crystal & case & theory & remark & isotropic ¹⁷O hyperfine constant a$_{iso}$ [MHz] & principal ¹⁷O hyperfine coupling constant of smallest magnitude [MHz] & principal value of A(¹⁷O) with the second-largest magnitude [MHz] & principal ¹⁷O HFCC (largest in magnitude) [MHz] \\
\hline
low-density amorphous InGaZnO$_{4}$ (4.75 g/cm³) & O atom (neighbours In at 2.07 Å (which has 5 O), In at 2.09 Å (4 O), In at 2.17 Å (5 O); 2.3 Å from the defect) at an O vacancy (charge +1; the missing O was bonded to 3 In; nearest metals In at 1.8 Å, In at 2.0 Å, In at 2.2 Å, Zn at 3.2 Å and Zn at 3.4 Å) & r2SCAN & not checked against measurements; a learned potential made the glass; this form is never the stable one in HSE06 & -44.6 & -29.2 & -29.7 & -74.9 \\